DFT results

Compound & Case & Method & Remark & Trap energy E$_T$ − E$_V$ for the +1/0 transition, with E$_V$ of 4H-SiC [eV] \\
\hline
P on C's site near the interface of SiO2 on the polar faces of 4H-SiC & 3.8 Å into the 4H-SiC from interface 1, the Si face, (0001), of 4H-SiC against SiO2 & HISS & one site in one model; the same calculation in HSE06 missed its lab check & 3.59 \\